First-principles data

Calculations on tetragonal ordered Cs₀.₅K₀.₅PbCl₃ (P4/mmm, #123) (with the lattice vectors of CsKSn₂Cl₆) with PBEsol yield a nearest-neighbor distance averaged over all atoms of 2.964 angstrom and an average nearest-neighbor distance at the 6-coordinate Pb site of 2.748 angstrom.
Calculations on rhombohedral NiCu₂Al (R3̄m, #166) (uniaxial [0001] strain of +2.25%, laterally clamped) with PBEsol yield a nearest-neighbor distance averaged over all atoms of 2.539 angstrom, a shortest Cu–neighbor distance in the first coordination shell of 2.516 angstrom and a longest Cu bond length in the first coordination shell of 2.610 angstrom.
Calculations on tetragonal Hg₂CdSeTe₂ (I4̄m2, #119) (with the lattice vectors of Hg₂ZnSeTe₂) with PBE yield a nearest-neighbor distance averaged over all atoms of 2.736 angstrom and an average nearest-neighbor distance at the 4-coordinate Cd site of 2.792 angstrom.
Calculations on argutite (germania) ((001) plane strained biaxially by +2%, remaining dimensions unchanged) with PBE yield a nearest-neighbor distance averaged over all atoms of 1.908 angstrom, a shortest Ge–neighbor distance in the first coordination shell of 1.908 angstrom and a longest Ge bond length in the first coordination shell of 2.001 angstrom.
Calculations on tetragonal AgMgSb (P4/nmm, #129) (with the lattice vectors of KMgSb) with PBE yield a nearest-neighbor distance averaged over all atoms of 2.896 angstrom and an average nearest-neighbor distance at the 9-coordinate Ag site of 3.153 angstrom.
Calculations on rhombohedral ScIn₃O₆ (R3, #146) (uniaxial [0001] strain of -3%, laterally clamped) with PBEsol yield a nearest-neighbor distance averaged over all atoms of 2.087 angstrom, a shortest In–neighbor distance in the first coordination shell of 2.109 angstrom and a longest In bond length in the first coordination shell of 2.257 angstrom.
With PBEsol, we obtain for orthorhombic Cd₃PSb (Cmme, #67) (with the lattice vectors of Cd₃PAs) a nearest-neighbor distance averaged over all atoms of 2.630 angstrom and an average nearest-neighbor distance at the 6-coordinate Sb site of 2.814 angstrom.
With PBE+D3(BJ), we obtain for trigonal ordered MoSe₀.₅Te₁.₅ (P3m1, #156) ((0001) plane strained biaxially by -2.25%, remaining dimensions unchanged) a nearest-neighbor distance averaged over all atoms of 2.642 angstrom, a shortest Te–neighbor distance in the first coordination shell of 2.693 angstrom and a longest Te bond length in the first coordination shell of 2.705 angstrom.
Calculations on hexagonal InGa₂N₃ (P6₃mc, #186) (uniaxial [112̄0] strain of +3%, laterally clamped) with r2SCAN yield a nearest-neighbor distance averaged over all atoms of 1.986 angstrom, a shortest Ga–neighbor distance in the first coordination shell of 1.939 angstrom and a longest Ga bond length in the first coordination shell of 2.035 angstrom.
Calculations on rhombohedral ZrMoN₂ (R3̄m, #166) ((0001) plane strained biaxially by +1.5%, remaining dimensions unchanged) with PBEsol yield a nearest-neighbor distance averaged over all atoms of 2.227 angstrom, a shortest Mo–neighbor distance in the first coordination shell of 2.221 angstrom and a longest Mo bond length in the first coordination shell of 2.221 angstrom.
Calculations on In3As2Sb (P3m1) (+3.6% shear strain between [1-100] and [0001]) with PBEsol yield a nearest-neighbor distance averaged over all atoms of 2.677 angstrom, a shortest As–neighbor distance in the first coordination shell of 2.633 angstrom and a longest As bond length in the first coordination shell of 2.683 angstrom.
With PBE, we obtain for monoclinic ordered Sn₀.₇₅Si₀.₂₅O₂ (P2/m, #10) (with the lattice vectors of Sn₃GeO₈) a nearest-neighbor distance averaged over all atoms of 1.981 angstrom and an average nearest-neighbor distance at the 6-coordinate Si site of 1.904 angstrom.